- V substituted at the W position in non-crystalline W50Si20N30, averaged over the different sites: RPBE on r²SCAN geometries (remark: not checked against measurements; a learned potential made the glass; other atoms move most in some hops; sites were chosen for an easy hop of the host's atom) Em into a neighbouring V_W 1.13 eV
- Be substituted at the W position in non-crystalline WSi2, averaged over the different sites: RPBE on r²SCAN geometries (remark: not checked against measurements; a learned potential made the glass; sites were chosen for an easy hop of the host's atom) Em into a neighbouring V_W 0.73 eV